{"compound": "pyrochlore Lu2O7Sn2", "method": "DD-r²SCANH with spin-orbit coupling", "excess of the smallest direct bandgap over the fundamental bandgap at the DD-r2SCANH level [eV]": 0.00}
{"compound": "Hf4KN9Nb2", "space_group": "Cmcm, #63", "method": "r2SCAN", "magnetization M [μB per atom]": 0.0}